Simulation summary

Q: What does DFT-PBE give for Ga2AlNP2 (Imm2) (at 5 GPa)?
A: The theoretical smallest valence-to-conduction band gap at the same k-point is 0.458 eV.

Q: What does SCAN give for monoclinic ordered WS1.25Se0.75 (Pm, #6)?
A: The theoretical smallest valence-to-conduction band gap at the same k-point is 1.463 eV.